r2SCAN on r2SCAN+rVV10 geometries predicts that the reaction Si-O + NH3 → Si-NH2 + H-O of one molecule with one Si-O bond in glassy HfSiO4 (for one 1.59 Å Si–O bond chosen for a low-energy transition state, attacked Si bonded to 4 O, leaving O bonded to 1 Si and 1 Hf with a bond angle of 117°) (remark: the same calculation in r2SCAN+rVV10 missed its lab check on reaction energies; a learned potential made the glass; other bonds change too; the search is unsure in glasses with a metal; the attacked bond doesn't fully break) has a reaction energy (from the free gas and the empty glass, negative if favourable) of -0.03 eV.

rev-vdW-DF2 predicts that the band of the Si-O stretch of OH bonded to Si (mixed with the bend of CH bonded to two C and Hf; the lower in wavenumber of 2 such; 2 modes per cell) at the reacting site after the step O-H* + HfCp(NMe2)3 → O-Hf(C5H5)(NMe2)2* + HNMe2 on α-cristobalite SiO2(101) surface with 4.9 single silanol groups per nm² (in-plane cell area of 1.6 nm²) (remark: such values missed their lab check in r2SCAN+rVV10; the product may have lower forms) has a harmonic wavenumber (intensity-weighted mean) of 882 cm-1.

HSE06-D3(BJ)//r2SCAN+rVV10 predicts that the etch step (*Ge)2(*SiH)Ge• + NF3(g) → (*Ge)2(*SiH)GeF + NF2(g) (the dangling bond taking F from NF3) on Si0.5Ge0.5(100)-(2×1), with one H on each dimer atom (1.22 nm² cell) (remark: its k-points omit Γ, so the gap may be too wide; one random arrangement of the alloy) has a theoretical gap of the thin slab with its surface states (before the step) of 1.23 eV, a highest occupied level of the slab (before the step, relative to vacuum) of -5.16 eV, a lowest unoccupied level of the slab (before the step, relative to vacuum) of -3.93 eV, a theoretical gap of the thin slab with its surface states (at the transition state) of 1.13 eV, a theoretical gap of the thin slab with its surface states (after the step, with any gaseous product gone) of 2.04 eV and a highest occupied level of the slab (after the step, with any gaseous product gone, relative to vacuum) of -5.59 eV.

B3LYP-D4/C-PCM gives attack by H3PO4(aq) on the SiON model cluster Si(OH)3-OSi(NH2)3 with rupture of the Si–O bond (associative pathway, 3 additional explicit waters, etchant concentration 1 mol/L) (remark: this method missed its lab check) a Gibbs energy rise at 25 °C (between the two points that set ωB97M-V's barrier) of 75.4 kJ/mol.

DLPNO-CCSD(T)/CBS//B3LYP-D4 plus ωB97M-V/SMD solvation predicts that the aqueous reaction H2O + SiF3(OGa(OH)2(H2O)) → SiF3(OH) + Ga(OH)3(H2O) (undissociated molecules at 1 mol/L in pure water, no explicit solvent) (remark: checked against only a few measurements) has a Gibbs energy of reaction at 25 °C of 20.6 kJ/mol.

r²SCAN gives tetragonal VAl3 (space group I4/mmm) (D0₂₂-type, tensile strain along [110] with all other stress components relaxed) a true tensile stress (at 1% tensile strain) of 2.99 GPa, a true tensile stress (at 2.5% tensile strain) of 7.03 GPa, a true tensile stress (at 5% tensile strain) of 12.6 GPa, a true tensile stress (at 7.5% tensile strain) of 17.0 GPa, a true tensile stress (at 10% tensile strain) of 20.4 GPa and a true tensile stress (at 12.5% tensile strain) of 22.8 GPa.

r²SCAN gives the Ir(111)/bcc Ta(110) CSL heterointerface containing Co (areal solute density 1/0.77 nm⁻², commensurate 6:5 surface cells, θ = 19.5°, ε(Ta) = 0.8%, -1.3%) (remark: this method missed its lab check; an idealized interface, with no sites tried inside the Ta; the conductor would break within itself first) a Rice-Wang change in the work of separation per solute atom (negative if embrittling) (solute on the Ir fracture surface) of -0.22 eV and a change in the work of separation per area (solute on the Ir fracture surface) of -0.05 J/m².

HSE gives polar orthorhombic (Pca21) ZrO2 with Y on 6.25% of the cation sites and V on 6.25% of the cation sites (stress-free, one quasi-random Zr28Y2V2O64 cell, single domain, axis 1 the long one and 3 along the polarization as counted from fluorite) (remark: not checked against measurements; the polar phase is strongly distorted; uncertain, as one strain is very soft) a piezoelectric constant d31 of 15.9 pm/V, a piezoelectric constant d32 of -21.4 pm/V, a piezoelectric constant d15 of -21.8 pm/V and a piezoelectric constant d24 of 19.6 pm/V.